First-principles data

Crystal; Symmetry; Theory; Result
AgSbTeSe; Cm; r²SCAN+rVV10; T_lum (film thickness 10 nm) 31 %
MnRu4Al3; P4/mmm; r²SCAN+SOC; "Mn orbital moment for magnetization along the b axis 0.016 Bohr magnetons; Ru orbital moment for magnetization along the b axis 0.014 Bohr magnetons; m_orb(Mn) for M ∥ c 0.023 Bohr magnetons; m_orb(Ru) for M ∥ c 0.014 Bohr magnetons"
ZrMnAs; I4/mmm; r²SCAN+SOC; "magnetocrystalline anisotropy constant 0.0041 MJ/m³; magnetocrystalline anisotropy energy 0.0013 meV per magnetic atom"
La5PdAu2; Pbam; r2SCAN; "Vzz at the Au nucleus -29.1 ×10²¹ V/m²; EFG asymmetry (Au) 0.55"
CoP2O7; P2_1; r²SCAN+U; "electron m* (∥ a) 7.8 m_0; electron effective mass along [010] 45 m_0"
Rb2TcS3; C2/m; HSE06; calculated minimum direct band gap 1.01 eV
BaMgPt2Zn; I-4m2; r2SCAN; lowest plasmon energy ħω_pl 6.16 eV
K2P3; Fddd; r²SCAN+rVV10 and r²SCAN; hole polaron effective mass 3.7 m_0